DFT results

compound; symmetry; method; cohesive energy E_coh from diffusion quantum Monte Carlo [eV/atom]
Cs3OCl; Pnma; diffusion Monte Carlo on cohesion (with LDA's fixed nodes); 2.90